First-principles data

## ZnO(0001) (wurtzite, hydroxylated, 5.6 bridging OH/nm²), surface Zn atom (bonded to 4 O, and to F of the adsorbate; 1.2 Å below the adsorbate-free surface's top heavy atom) beside intact adsorbed BF3, coverage 0.92 per nm²
r2SCAN on r2SCAN+rVV10 geometries results
remark: the slab has an unscreened polarization field; a bond of the surface opens
Bader charge of Zn (ground state): 1.35 e
Bader charge of Zn (with the core hole, counting its charge): 1.93 e